| crystal | symmetry | case | method | remark | result | experiment |
|---|---|---|---|---|---|---|
| LuCl3 | - | sheet | HSE06 hybrid DFT | - | conduction band minimum below the vacuum level 2.5 eV | - |
| Al6TeSe3S2 | - | ultrathin sheet | r2SCAN meta-GGA | doubtful | conduction band minimum below the vacuum level 3.8 eV | - |
| MoRuN2 (molybdenum ruthenium nitride) | C2/c, #15 | - | MACE-MPA-0 (machine-learned potential) | doubtful: the cells may differ in a second way, such as a distortion that only some of them made, so their differences needn't come from the stated change | E_form 0.1 eV per atom | - |
| V2ScK2CsO8 | P-3m1, #164 | ε_[11-20] = -3%, uniaxial | PET-OMat-S+D3(BJ) (machine-learned potential) | - | atomic volume 16 A^3/atom | - |
| Hf2TiNbN4 | Cmmm | +1% biaxial strain in the (001) plane | SevenNet-0 (machine-learned potential) | - | atomic volume 11 A^3/atom | - |
| MoTi2Al | Fm-3m | - | DFT-LDA | - | near-Fermi-level density of states (DOS, window half-width ≈ 0.2 eV) 0.718 states/eV per atom; ⟨v_F⟩ 3.153 10⁵ m/s; polycrystalline shear modulus in the Voigt-Reuss-Hill approximation 45.81 GPa; Young's modulus E in the Hill approximation 126.0 GPa; elastic stiffness c11 225.3 GPa; elastic stiffness c12 140.9 GPa | - |
| ScGa3O6 | Cm | +3% biaxial strain in the (001) plane, other dimensions held | r2SCAN meta-GGA | - | effective mass of electrons 0.32 m_e | - |
| SbB2N3 | C2/m, #12 | - | DFT (PBEsol) | doubtful | hole effective mass (harmonic mean over directions) 0.815 m_e | - |
| CdZnS2 (cadmium zinc sulfide) | P-4m2, #115 | fixed CdZnSe2 cell | PBE+D4+SOC | - | frequency of the lowest Γ-point optical mode (negative values denote imaginary frequencies) 70.14 cm⁻¹ | - |
| Zr2Sn2SSe7 | Cm | -4.5% biaxial strain in the (100) plane | optB88-vdW | - | near-Fermi-level density of states (DOS, window half-width ≈ 0.4 eV) 0.217 states/eV per atom | - |
| Zr3Cu | Pm-3m | - | revPBE | - | near-Fermi-level density of states (DOS, window half-width ≈ 0.2 eV) 1.300 states/eV per atom; ⟨v_F⟩ 2.726 10⁵ m/s | - |
| NiAs-type MnSe | P63/mmc | +1% biaxial strain in the (0001) plane | DFT (PBE) | without LO-TO splitting | maximum zone-center phonon frequency (no LO-TO splitting) 190 cm⁻¹ | - |
| GaAlPSb | Pmm2 | - | WC | doubtful: the gap is so narrow that the bands may be inverted | effective mass of electrons 0.15 m_e | - |
| Ga5InN6 (gallium indium nitride) | P3m1, #156 | +0.5% isotropic strain within the (0001) plane | DFT (PBE) | - | effective mass of electrons 0.11 m_e | - |
| Ge3Si7 | Cm, #8 | +4.5% shear, axes [001] and [010] | PBE0@PBE | - | computed energy band gap 1.3 eV | Si0.70Ge0.30 (alloy, amorphous): optical gap 1.5 eV (film, hydrogenated amorphous alloy) |
| Al2Se2Te | R3m, #160 | fixed Ga2Se2Te cell | PBE+D3(BJ) | - | mean nearest-neighbour distance 2.603 Å; average nearest-neighbor distance at the 6-coordinate Al site 2.666 Å | - |
| LaPbGe (lanthanum lead germanide) | P-6m2, #187 | - | DFT (PBEsol) | - | E_form -0.4 eV per atom | - |
| rock-salt vanadium(IV) carbide | Fm-3m, #225 | - | GFN1-xTB (tight binding) | - | polycrystalline shear modulus in the Voigt-Reuss-Hill approximation 114.0 GPa; Young's modulus E in the Hill approximation 290.3 GPa; elastic stiffness c11 404.6 GPa; elastic stiffness c12 117.2 GPa; elastic stiffness c44 97.66 GPa; Poisson's ratio from the Hill-averaged bulk and shear moduli 0.273 | shear modulus 163 GPa (polycrystal, 298 K), Young's modulus 422 GPa, Poisson's ratio 0.22 (298 K) |
| Ga3PAs2 | P3m1, #156 | - | PET-OMAD-S (machine-learned potential) | - | elastic stiffness c44 33.61 GPa; Poisson's ratio from the Hill-averaged bulk and shear moduli 0.263; empirical Vickers hardness estimate 5.824 GPa; v_L (polycrystal) 4.920 km/s; polycrystalline shear wave velocity 2.791 km/s; θ_D^el 330.7 K | - |
| Ti3CoSi4 (titanium cobalt silicide) | Pm, #6 | - | PET-OMat-S (machine-learned potential) | - | frequency of the lowest Γ-point optical mode (negative values denote imaginary frequencies) 117.1 cm⁻¹ | - |
| KAg2Cl3 | Immm | on the lattice of KNa2Cl3 | DFT-LDA | without LO-TO splitting | maximum zone-center phonon frequency (no LO-TO splitting) 244 cm⁻¹ | - |
| TaRuCo2 | P4/mmm | - | MACE-MPA-0 (machine-learned potential) | - | polycrystalline shear modulus in the Voigt-Reuss-Hill approximation 111.1 GPa; Young's modulus E in the Hill approximation 290.4 GPa; elastic stiffness c11 374.8 GPa; elastic stiffness c12 234.7 GPa; elastic stiffness c13 192.2 GPa; elastic stiffness c33 301.4 GPa | - |
| Ag2PdBr4 (silver palladium bromide) | P4/mmm, #123 | - | DFT (PBE) | - | atomic volume 27 A^3/atom | - |
| Zn2STe | P3m1, #156 | +2.25% shear, axes [1-100] and [11-20] | RPBE+D3 | - | effective mass of electrons 0.12 m_e | - |